When neutral Vac_O in praseodymium europium oxide (PrEu2O3) [P-3m1] (O-rich regime) is calculated with r²SCAN, the defect formation energy is 6.5 eV.
We ran r²SCAN on neutral Vac_Cd in mercury cadmium oxide (HgCd3O4) [Cmmm] (Cd-rich regime) and found that its defect formation energy is 3.2 eV.
When neutral Vac_Se in Ba4As2Se [Pnma] (Se-rich regime) is calculated with r²SCAN, the defect formation energy is 4.9 eV.
When neutral Vac_Fe in intermetallic Ta2FeCo3Al2 [Pn-3m] (Fe-rich regime) is calculated with r²SCAN, the defect formation energy is 0.9 eV.
When a neutral N vacancy in Li13W15N28 [R3] (N-rich) is calculated with r²SCAN, the defect formation energy is 0.4 eV.
When neutral Vac_Ir in intermetallic CoIr14Ga16 [Fm-3m] (Ir-rich regime) is calculated with r²SCAN, the defect formation energy is 0.1 eV.
When neutral Vac_O in barium tantalum oxide (BaTaO3) [Pm-3m] (O-rich regime) is calculated with r²SCAN, the defect formation energy is 6.9 eV.
When neutral Va_V in magnesium vanadium sulfide (Mg3VS4) [R-3m] (V-rich regime) is calculated with r2SCAN+rVV10, the defect formation energy is 1.9 eV.
When neutral Vac_C in hafnium titanium niobium carbide (Hf2TiNb4C5) [P3m1] (C-rich regime) is calculated with r²SCAN, the defect formation energy is 1.6 eV.
We ran r²SCAN on neutral Vac_N in aluminum niobium nitride (AlNbN2) [P63/mmc] (N-rich regime) and found that its defect formation energy is 4.7 eV.
We ran r²SCAN on neutral Vac_N in Li18ScHf3Zr5N17 [P1] (N-rich regime) and found that its defect formation energy is 4.4 eV.
When neutral Vac_N in cesium niobium nitride (CsNbN2) [I-42d] (N-rich regime) is calculated with r²SCAN, the defect formation energy is 3.7 eV.